Within GGA-PBE, WS₃ (Pm3̄m) is found to have a DOS within ~0.2 eV of E_F of 0.643 states/eV per atom.

Within SCAN, RuTiCN (P63mc) is found to have a DOS within ~0.2 eV of E_F of 0.413 states/eV per atom.

YZn₅ (P6/mmm) was studied in PW91, where its DOS within ~0.2 eV of E_F equals 0.318 states/eV per atom.

Ag2In2AsF (P4mm) (at 10 GPa) was studied in DFT-LDA, where its DOS within ~0.2 eV of E_F equals 0.269 states/eV per atom.

1T-CrTe2 (P-3m1) was studied in GGA-PBEsol, where its DOS within ~0.2 eV of E_F equals 0.504 states/eV per atom, its avg. Fermi velocity v_F equals 5.221 10⁵ m/s, its spin polarization near E_F equals 48.47 % and its largest local magnetic moment (spin contribution) equals 2.532 μ_B.

osbornite (TiN) (under biaxial strain of +2.25% in the (001) plane, other dimensions fixed) was studied in optB88-vdW, where its DOS within ~0.2 eV of E_F equals 0.466 states/eV per atom, its avg. Fermi velocity v_F equals 6.460 10⁵ m/s, its strain energy equals 19.77 meV/atom and its average of the two in-plane principal stresses (tension taken as positive) equals 13.87 GPa.

WMoN2 (P-3m1) (+1.5% shear strain between [0001] and [1-100]) was studied in GGA-PBE, where its DOS within ~0.2 eV of E_F equals 0.450 states/eV per atom, its avg. Fermi velocity v_F equals 7.179 10⁵ m/s, its strain energy equals 1.923 meV/atom and its τ_shear equals 4.057 GPa.

ordered CdS₀.₅Se₀.₅ (Amm2) was studied in DFT-LDA, where its DOS within ~0.2 eV of E_F equals 0.081 states/eV per atom.

Within r²SCAN, W₄PI (P4mm) (remark: doubtful) is found to have a DOS within ~0.2 eV of E_F of 0.580 states/eV per atom.

Within rSCAN, PtPdNi₂Ge₄ (Pm) is found to have a DOS within ~0.2 eV of E_F of 0.260 states/eV per atom.

RuNiAl4 (I4/mmm) (-1% biaxial strain in the (001) plane) was studied in GGA-PBEsol, where its DOS within ~0.2 eV of E_F equals 0.460 states/eV per atom, its strain energy equals 2.728 meV/atom and its average of the two in-plane principal stresses (tension taken as positive) equals -2.752 GPa.

ordered Hf₀.₅Ti₀.₅N (P6̄m2) was studied in GGA-PBE, where its DOS within ~0.2 eV of E_F equals 0.281 states/eV per atom and its avg. Fermi velocity v_F equals 4.024 10⁵ m/s.

AlTiO₃ (P3m1) (in the AlYO₃ lattice) was studied in MS2, where its DOS within ~0.2 eV of E_F equals 0.581 states/eV per atom, its spin polarization near E_F equals 93.08 % and its largest local magnetic moment (spin contribution) equals 0.871 μ_B.

CdFe₄P₄S (I4/mmm) was studied in GGA-PBE, where its DOS within ~0.2 eV of E_F equals 0.677 states/eV per atom, its spin polarization near E_F equals -11.82 % and its largest local magnetic moment (spin contribution) equals 0.912 μ_B.

A nanosheet of WNbS₃Se (ΔL/L_0 = +1.5% along the in-plane direction orthogonal to a shortest lattice vector, other dimensions clamped) was studied in DFT-LDA, where its DOS within ~0.2 eV of E_F equals 0.512 states/eV per atom.

ordered Ti₀.₈Zr₀.₂N (R3̄m) (P = 6 GPa) was studied in GGA-PBEsol, where its DOS within ~0.2 eV of E_F equals 0.395 states/eV per atom.

Within WC, LiDyPCl (R3m) is found to have a DOS within ~0.2 eV of E_F of 3.688 states/eV per atom, an avg. Fermi velocity v_F of 0.135 10⁵ m/s, a spin polarization near E_F of -99.97 % and a largest local magnetic moment (spin contribution) of 4.810 μ_B.

MoVN₂ (P4/mmm) (in the NbVN₂ lattice) was studied in GGA-PBE, where its DOS within ~0.2 eV of E_F equals 0.865 states/eV per atom, its avg. Fermi velocity v_F equals 3.450 10⁵ m/s, its spin polarization near E_F equals 15.97 % and its largest local magnetic moment (spin contribution) equals 1.044 μ_B.

Within revPBE, WMoAgAl₅ (P4/mmm) is found to have a DOS within ~0.2 eV of E_F of 0.179 states/eV per atom.

Fe4N (Pm-3m) (on the lattice of V4N) was studied in BLYP, where its DOS within ~0.2 eV of E_F equals 1.020 states/eV per atom, its spin polarization near E_F equals -73.22 % and its largest local magnetic moment (spin contribution) equals 2.951 μ_B. Measurements on unstrained Fe4N (Pm-3m) find an ordered moment of 3 μB (for Fe, corner site, approximate).

Pd₂CuSn (P6̄m2) was studied in optB88-vdW, where its DOS within ~0.2 eV of E_F equals 0.393 states/eV per atom and its avg. Fermi velocity v_F equals 6.458 10⁵ m/s.

Within BLYP, ordered Zr₀.₂Hf₀.₈N (R3̄m) is found to have a DOS within ~0.2 eV of E_F of 0.329 states/eV per atom.

Within GGA-PBEsol, MoGeSi (I4mm) (under biaxial strain of +2.4% in the (001) plane, other dimensions fixed) (remark: doubtful: the average over energy may be far from the value at the Fermi level itself, and can even change the other way) is found to have a DOS within ~0.2 eV of E_F of 0.121 states/eV per atom.

Within GGA-PBE, AuPd (P6₃/mmc) is found to have a DOS within ~0.2 eV of E_F of 1.062 states/eV per atom.

Within GGA-PBEsol, CsHf₂P₂ (I4/mmm) is found to have a DOS within ~0.2 eV of E_F of 0.485 states/eV per atom.

Nb3V2N5 (R-3m) (at 4 GPa) was studied in GGA-PBE, where its DOS within ~0.2 eV of E_F equals 0.630 states/eV per atom.

Within GGA-PBE, SrAl2Si2 (P-3m1) (+1.5% biaxial strain in the (0001) plane) is found to have a DOS within ~0.2 eV of E_F of 0.148 states/eV per atom, a strain energy of 4.431 meV/atom and an average of the two in-plane principal stresses (tension taken as positive) of 2.031 GPa.

WGeSi (I4mm) was studied in GGA-PBEsol, where its DOS within ~0.2 eV of E_F equals 0.176 states/eV per atom and its avg. Fermi velocity v_F equals 4.786 10⁵ m/s.

Within GGA-PBEsol, TiRuP (P6̄2m) is found to have a DOS within ~0.2 eV of E_F of 0.750 states/eV per atom.

ordered TaAs₀.₅P₀.₅ (P6̄m2) (+3% strain applied along the [112̄0] axis) was studied in GGA-PBE, where its DOS within ~0.2 eV of E_F equals 0.155 states/eV per atom, its strain energy equals 8.769 meV/atom and its applied uniaxial stress (σ > 0 for tension) equals 5.529 GPa.

TiWCN (R3m) was studied in DFT-LDA, where its DOS within ~0.2 eV of E_F equals 0.330 states/eV per atom and its avg. Fermi velocity v_F equals 6.288 10⁵ m/s.

ZrN (P6₃/mmc) (-3% strain applied along the [11̄00] axis) was studied in PW91, where its DOS within ~0.2 eV of E_F equals 0.288 states/eV per atom, its strain energy equals 14.89 meV/atom and its applied uniaxial stress (σ > 0 for tension) equals -12.93 GPa.